First-principles data

| crystal | space group | system | theory | cell volume per atom [Å³ per atom] |
|---|---|---|---|---|
| Mg2Mn(CN2)3 | C2/m | - | r2SCAN | 11.1 |
| Cu2SO4 | Fddd | - | r2SCAN+U | 12.5 |
| Sc7Ge2N10 | P-3m1 | - | r2SCAN | 11.5 |
| Pd8Sm3Sb4 | Fm-3m | - | r2SCAN | 19.6 |
| Sn5AlYCa2Sr3O18 | P21 | - | HSE06 | 12.4 |
| NbTiCrO6 | P3 | - | r2SCAN | 10.4 |
| AlIn7O12 | P21/c | spin-restricted | r2SCAN | 12.6 |
| Nb4Ti3Pb4Ba4O24 | Cm | - | HSE06 | 13.6 |
| InPtNa2 | F-43m | - | r2SCAN | 19.6 |
| Si2B6As | Ccce | - | r2SCAN+rVV10 | 11.9 |
| TmGaSi | I41md | - | r2SCAN | 18.9 |
| Rh7Y8 | Pm-3m | - | r2SCAN | 21.2 |
| Cd2HgRbTe3 | P42/mnm | - | r2SCAN | 37.2 |
| GaFe7 | Im-3m | - | r2SCAN | 11.9 |
| Au3PtH2 | Cmcm | - | r2SCAN+D4 | 13.1 |
| V5Ca2O14 | P1 | - | r2SCAN+U | 14.7 |